{"compound": "YPdGe₂", "space_group": "R3̄m", "method": "r2SCAN meta-GGA", "PDOS(EF) of yttrium 4d orbitals per eV per atom of Y": 0.52, "PDOS(EF) of palladium 4d orbitals per eV per atom of Pd": 0.15, "PDOS(EF) of germanium 4s orbitals per eV per atom of Ge": 0.013, "PDOS(EF) of germanium 4p orbitals per eV per atom of Ge": 0.21}
{"compound": "AlZr₆N₄", "space_group": "Cmcm", "method": "r2SCAN meta-GGA", "PDOS(EF) of aluminum 3p orbitals per eV per atom of Al": 0.13, "PDOS(EF) of zirconium 4d orbitals per eV per atom of Zr": 0.55, "PDOS(EF) of nitrogen 2p orbitals per eV per atom of N": 0.11}
{"compound": "Ca2Ni4SnSb3", "space_group": "P-4m2", "method": "r2SCAN meta-GGA", "PDOS(EF) of calcium 3d orbitals per eV per atom of Ca": 0.29, "PDOS(EF) of nickel 3d orbitals per eV per atom of Ni": 0.60, "PDOS(EF) of tin 5s orbitals per eV per atom of Sn": 0.10, "PDOS(EF) of tin 5p orbitals per eV per atom of Sn": 0.28, "PDOS(EF) of antimony 5s orbitals per eV per atom of Sb": 0.046, "PDOS(EF) of antimony 5p orbitals per eV per atom of Sb": 0.38}
{"compound": "Zn₇Ga", "space_group": "I4/mmm", "method": "r2SCAN meta-GGA", "PDOS(EF) of zinc 3d orbitals per eV per atom of Zn": 0.009, "PDOS(EF) of gallium 4s orbitals per eV per atom of Ga": 0.068, "PDOS(EF) of gallium 4p orbitals per eV per atom of Ga": 0.36}
{"compound": "CuAu9In2", "space_group": "P4/mmm", "method": "r2SCAN meta-GGA", "PDOS(EF) of copper 3d orbitals per eV per atom of Cu": 0.089, "PDOS(EF) of gold 5d orbitals per eV per atom of Au": 0.095, "PDOS(EF) of indium 5s orbitals per eV per atom of In": 0.12, "PDOS(EF) of indium 5p orbitals per eV per atom of In": 0.44}
{"compound": "Mg17Al11Sn", "space_group": "Cm", "method": "r2SCAN meta-GGA", "PDOS(EF) of aluminum 3p orbitals per eV per atom of Al": 0.30, "PDOS(EF) of tin 5s orbitals per eV per atom of Sn": 0.084, "PDOS(EF) of tin 5p orbitals per eV per atom of Sn": 0.28}
{"compound": "Hf2SiP3", "space_group": "P-4m2", "method": "r2SCAN meta-GGA", "PDOS(EF) of hafnium 5d orbitals per eV per atom of Hf": 0.25, "PDOS(EF) of silicon 3p orbitals per eV per atom of Si": 0.16, "PDOS(EF) of phosphorus 3p orbitals per eV per atom of P": 0.22}
{"compound": "LaCrMnC₂", "space_group": "I4̄m2", "method": "r2SCAN meta-GGA", "PDOS(EF) of lanthanum 5d orbitals per eV per atom of La": 0.23, "PDOS(EF) of lanthanum 4f orbitals per eV per atom of La": 0.055, "PDOS(EF) of chromium 3d orbitals per eV per atom of Cr": 0.63, "PDOS(EF) of manganese 3d orbitals per eV per atom of Mn": 0.61, "PDOS(EF) of carbon 2p orbitals per eV per atom of C": 0.11}
{"compound": "Pd₂Pt₆Al", "space_group": "P4₂/mnm", "method": "r2SCAN meta-GGA", "PDOS(EF) of palladium 4d orbitals per eV per atom of Pd": 1.00, "PDOS(EF) of platinum 5d orbitals per eV per atom of Pt": 1.01, "PDOS(EF) of aluminum 3p orbitals per eV per atom of Al": 0.14}
{"compound": "Pd₆GaSn₂", "space_group": "P6̄2m", "method": "r2SCAN meta-GGA", "PDOS(EF) of palladium 4d orbitals per eV per atom of Pd": 0.21, "PDOS(EF) of gallium 4s orbitals per eV per atom of Ga": 0.12, "PDOS(EF) of gallium 4p orbitals per eV per atom of Ga": 0.31, "PDOS(EF) of tin 5s orbitals per eV per atom of Sn": 0.086, "PDOS(EF) of tin 5p orbitals per eV per atom of Sn": 0.39}
{"compound": "Zr₃SnCN", "space_group": "P3̄m1", "method": "r2SCAN meta-GGA", "PDOS(EF) of zirconium 4d orbitals per eV per atom of Zr": 0.33, "PDOS(EF) of tin 5s orbitals per eV per atom of Sn": 0.015, "PDOS(EF) of tin 5p orbitals per eV per atom of Sn": 0.13, "PDOS(EF) of carbon 2p orbitals per eV per atom of C": 0.044, "PDOS(EF) of nitrogen 2p orbitals per eV per atom of N": 0.066}
{"compound": "Ta₆Nb₅Al", "space_group": "Immm", "method": "r2SCAN meta-GGA", "PDOS(EF) of tantalum 5d orbitals per eV per atom of Ta": 1.10, "PDOS(EF) of niobium 4d orbitals per eV per atom of Nb": 0.96, "PDOS(EF) of aluminum 3p orbitals per eV per atom of Al": 0.34}
{"compound": "MnRh₂Al₈", "space_group": "Immm", "method": "r2SCAN meta-GGA", "PDOS(EF) of manganese 3d orbitals per eV per atom of Mn": 0.32, "PDOS(EF) of rhodium 4d orbitals per eV per atom of Rh": 0.22, "PDOS(EF) of aluminum 3p orbitals per eV per atom of Al": 0.15}
{"compound": "TaAu8", "space_group": "I4/mmm", "method": "r2SCAN meta-GGA", "PDOS(EF) of tantalum 5d orbitals per eV per atom of Ta": 1.24, "PDOS(EF) of gold 5d orbitals per eV per atom of Au": 0.093}
{"compound": "Mo2RhPd", "space_group": "P4/mmm", "method": "r2SCAN meta-GGA", "PDOS(EF) of molybdenum 4d orbitals per eV per atom of Mo": 0.91, "PDOS(EF) of rhodium 4d orbitals per eV per atom of Rh": 0.52, "PDOS(EF) of palladium 4d orbitals per eV per atom of Pd": 0.32}
{"compound": "Sr₂RhZrO₆", "space_group": "Fm3̄m", "method": "r2SCAN meta-GGA", "PDOS(EF) of strontium 4d orbitals per eV per atom of Sr": 0.046, "PDOS(EF) of rhodium 4d orbitals per eV per atom of Rh": 1.78, "PDOS(EF) of zirconium 4d orbitals per eV per atom of Zr": 0.025, "PDOS(EF) of oxygen 2p orbitals per eV per atom of O": 0.21}